At the r²SCAN level, the hcp Ru Σ13 (31-40)[0001] symmetric tilt grain boundary containing Ta (substituting on the most open Ru site, one solute atom per 0.83 nm²) (remark: this method missed its lab check) shows a segregation energy from a substitutional site in bulk Ru (negative if bound) of -0.90 eV. At the r²SCAN level, Cl at the coincidence interface of Ru(0001) with β-Si3N4(0001) (substituting for Ru 0.7 Å from the interface plane, one solute atom per 1.58 nm², matched at 25:3 surface cells, rotated by 30°, Si3N4 strained by 2.6% and 2.6%) (remark: not checked against measurements; an idealized interface, with no sites tried inside the Si3N4) shows a segregation energy from a substitutional site in bulk Ru (negative if bound) of -2.11 eV. At the RPBE level, Cu at the coincidence boundary between Ru (0001) and TiN (001) (one solute atom per 1.01 nm², matched at 16:11 surface cells, rotated by 4.3°, TiN strained by 3.1% and -0.2%) (remark: not checked against measurements; an idealized interface, with no sites tried inside the TiN) shows a segregation energy from a substitutional site in bulk Ru (negative if bound) (most stable site) of -1.21 eV. According to PBEsol, Mo at the coincidence interface of Ru(0001) with Si-terminated 3C-SiC(111) (one solute atom per 0.76 nm², matched at 4:3 surface cells, rotated by 30°, SiC strained by 1.4% and 1.4%) (remark: not checked against measurements; an idealized interface, with no sites tried inside the SiC) has a segregation energy from a substitutional site in bulk Ru (negative if bound) (most stable site) of -0.46 eV.